Ag3Bi4La3 (I-43d, #220) | r²SCAN+rVV10 | average partial charge on lanthanum by Bader partitioning 1.54 e | average partial charge on silver by Bader partitioning -0.58 e | average partial charge on bismuth by Bader partitioning -0.72 e
La2OS2 (Ibam) | r2SCAN | average partial charge on lanthanum by Bader partitioning 2.01 e | average partial charge on oxygen by Bader partitioning -1.34 e | average partial charge on sulfur by Bader partitioning -1.34 e
C13H11ClN2OPt (P-1, #2) | r²SCAN+rVV10 | average partial charge on nitrogen by Bader partitioning -1.25 e | average partial charge on hydrogen by Bader partitioning 0.07 e | average partial charge on platinum by Bader partitioning 0.83 e | average partial charge on carbon by Bader partitioning 0.20 e | average partial charge on oxygen by Bader partitioning -1.12 e | average partial charge on chlorine by Bader partitioning -0.57 e
MnCrO4 (P2/c) | r²SCAN+U | average partial charge on manganese by Bader partitioning 2.05 e | average partial charge on chromium by Bader partitioning 2.09 e | average partial charge on oxygen by Bader partitioning -1.04 e
BaN4Nb2 (Cc, #9) | r2SCAN | average partial charge on barium by Bader partitioning 1.56 e | average partial charge on niobium by Bader partitioning 2.33 e | average partial charge on nitrogen by Bader partitioning -1.55 e
BiI6LiNa2 (R3, #146) | r²SCAN+rVV10 | average partial charge on sodium by Bader partitioning 0.86 e | average partial charge on lithium by Bader partitioning 0.91 e | average partial charge on bismuth by Bader partitioning 1.20 e | average partial charge on iodine by Bader partitioning -0.64 e
Ba4I4S (C2/m, #12) | r²SCAN+rVV10 | average partial charge on barium by Bader partitioning 1.27 e | average partial charge on sulfur by Bader partitioning -1.65 e | average partial charge on iodine by Bader partitioning -0.86 e
BaCaGa4Pt2 (Amm2, #38) | r2SCAN | average partial charge on barium by Bader partitioning 1.21 e | average partial charge on calcium by Bader partitioning 1.43 e | average partial charge on platinum by Bader partitioning -1.50 e | average partial charge on gallium by Bader partitioning 0.09 e
GaLa2Pd4Sn (P-3m1, #164) | r2SCAN | average partial charge on lanthanum by Bader partitioning 1.57 e | average partial charge on palladium by Bader partitioning -0.84 e | average partial charge on gallium by Bader partitioning 0.14 e | average partial charge on tin by Bader partitioning 0.09 e
InMgSn2 (P4/mmm, #123) | r2SCAN | average partial charge on magnesium by Bader partitioning 1.48 e | average partial charge on indium by Bader partitioning 0.18 e | average partial charge on tin by Bader partitioning -0.83 e
LaLiO8W2 (P-1, #2) | r2SCAN | average partial charge on lithium by Bader partitioning 0.91 e | average partial charge on lanthanum by Bader partitioning 2.31 e | average partial charge on tungsten by Bader partitioning 3.08 e | average partial charge on oxygen by Bader partitioning -1.17 e
Au2Ge2Sr (I4/mmm, #139) | r2SCAN | average partial charge on strontium by Bader partitioning 1.44 e | average partial charge on gold by Bader partitioning -0.68 e | average partial charge on germanium by Bader partitioning -0.04 e
Ca2PRh (R3m, #160) | r²SCAN+rVV10 | average partial charge on calcium by Bader partitioning 1.02 e | average partial charge on rhodium by Bader partitioning -1.05 e | average partial charge on phosphorus by Bader partitioning -0.98 e
F6LiRb2Ru (Fm-3m, #225) | r2SCAN | average partial charge on rubidium by Bader partitioning 0.91 e | average partial charge on lithium by Bader partitioning 0.93 e | average partial charge on ruthenium by Bader partitioning 1.77 e | average partial charge on fluorine by Bader partitioning -0.75 e
Au3Ca (Pmmn, #59) | r2SCAN | average partial charge on calcium by Bader partitioning 1.42 e | average partial charge on gold by Bader partitioning -0.47 e
Cl6KMnPb (C2/c, #15) | r²SCAN+U+rVV10 | average partial charge on potassium by Bader partitioning 0.87 e | average partial charge on lead by Bader partitioning 1.34 e | average partial charge on manganese by Bader partitioning 1.63 e | average partial charge on chlorine by Bader partitioning -0.64 e
VRhGa (P-62m) | r2SCAN | average partial charge on vanadium by Bader partitioning 1.06 e | average partial charge on rhodium by Bader partitioning -1.10 e | average partial charge on gallium by Bader partitioning 0.04 e
Au2Sc5 (Ibam, #72) | r2SCAN | average partial charge on scandium by Bader partitioning 1.34 e | average partial charge on gold by Bader partitioning -3.35 e
Sc5Zr3 (Pmm2, #25) | r2SCAN | average partial charge on scandium by Bader partitioning 0.57 e | average partial charge on zirconium by Bader partitioning -0.79 e
AgLi2PS4 (Pmn21, #31) | r2SCAN | average partial charge on lithium by Bader partitioning 0.89 e | average partial charge on silver by Bader partitioning 0.45 e | average partial charge on phosphorus by Bader partitioning 1.58 e | average partial charge on sulfur by Bader partitioning -0.95 e
Ga4Ta2Zr (I4/mmm, #139) | r2SCAN | average partial charge on zirconium by Bader partitioning 1.46 e | average partial charge on tantalum by Bader partitioning 0.60 e | average partial charge on gallium by Bader partitioning -0.67 e
AgCl6MnSb (P-31c, #163) | r²SCAN+U+rVV10 | average partial charge on silver by Bader partitioning 0.67 e | average partial charge on manganese by Bader partitioning 1.45 e | average partial charge on antimony by Bader partitioning 1.69 e | average partial charge on chlorine by Bader partitioning -0.64 e
Ga4PtSr (Cmcm, #63) | r2SCAN | average partial charge on strontium by Bader partitioning 1.32 e | average partial charge on platinum by Bader partitioning -1.48 e | average partial charge on gallium by Bader partitioning 0.04 e
BaB2S6 (Cmce) | r2SCAN | average partial charge on barium by Bader partitioning 1.56 e | average partial charge on boron by Bader partitioning 1.65 e | average partial charge on sulfur by Bader partitioning -0.81 e
BLiPt3 (P-62m, #189) | r2SCAN | average partial charge on lithium by Bader partitioning 0.89 e | average partial charge on platinum by Bader partitioning -0.45 e | average partial charge on boron by Bader partitioning 0.47 e
B4CrHf (Pbam, #55) | r2SCAN | average partial charge on hafnium by Bader partitioning 1.90 e | average partial charge on chromium by Bader partitioning 0.85 e | average partial charge on boron by Bader partitioning -0.69 e
Br4NaRbZn (P21/m, #11) | r²SCAN+rVV10 | average partial charge on rubidium by Bader partitioning 0.86 e | average partial charge on sodium by Bader partitioning 0.89 e | average partial charge on zinc by Bader partitioning 1.00 e | average partial charge on bromine by Bader partitioning -0.69 e
NiYZn (Pmma, #51) | r2SCAN | average partial charge on yttrium by Bader partitioning 1.59 e | average partial charge on nickel by Bader partitioning -1.10 e | average partial charge on zinc by Bader partitioning -0.49 e
C4H6BF4LiO2 (P212121, #19) | r²SCAN+rVV10 | average partial charge on lithium by Bader partitioning 0.92 e | average partial charge on hydrogen by Bader partitioning 0.06 e | average partial charge on boron by Bader partitioning 2.52 e | average partial charge on carbon by Bader partitioning 0.52 e | average partial charge on oxygen by Bader partitioning -1.22 e | average partial charge on fluorine by Bader partitioning -0.87 e
Ho2O11Te4 (C2/c, #15) | r2SCAN | average partial charge on holmium by Bader partitioning 2.29 e | average partial charge on tellurium by Bader partitioning 2.36 e | average partial charge on oxygen by Bader partitioning -1.27 e
NbRu6Y5 (Immm, #71) | r2SCAN | average partial charge on yttrium by Bader partitioning 1.51 e | average partial charge on niobium by Bader partitioning 1.11 e | average partial charge on ruthenium by Bader partitioning -1.44 e
BiPd2Te2 (P63/mmc, #194) | r²SCAN+rVV10 | average partial charge on bismuth by Bader partitioning 0.59 e | average partial charge on palladium by Bader partitioning -0.31 e | average partial charge on tellurium by Bader partitioning 0.02 e